Simulation summary

Q: What does PBEsol+SOC give for Li3H3ICl2Br3 (Cm) (remark: doubtful: it includes the strain energy of another functional's geometry)?
A: The enthalpy of mixing ΔH$_{mix}$ from the Cm end members LiHClBr and LiHIBr is 4.589 meV/atom.